Calculated properties

## amorphous mixed oxide of indium, gallium and zinc in the atomic proportions 3:2:1, O atom (bonded to 2 Ga and 1 Zn; 3.10 Å from the defect) at an O vacancy (charge +2; the missing O was bonded to 3 In and 1 Ga; nearest metals Ga at 2.1 Å, In at 2.3 Å, In at 2.4 Å, In at 2.8 Å and Zn at 2.9 Å)
r2SCAN results
remark: not checked against measurements; a learned potential made the glass; includes a lasting rearrangement of the glass; without the cell's charged background, about 0.2 eV higher per unit of positive charge; with the core hole its sign may differ
ΔEB(O 1s, initial state) with respect to the pristine-film O average: -0.30 eV
initial-state chemical shift of the O 1s XPS binding energy from the same atom's defect-free value: 0.08 eV

## Nb2N (P-31m), Mo migration by the vacancy mechanism, on Nb's site, paired with a vacancy of Nb
PBEsol on r2SCAN geometries results
remark: not checked against measurements; a lower path may be missing; activation energies built on it missed their lab check
barrier to migration parallel to the (001) plane: 3.37 eV
peak energy of the highest impurity–vacancy exchange step, measured from the most strongly bound impurity–vacancy pair: 3.37 eV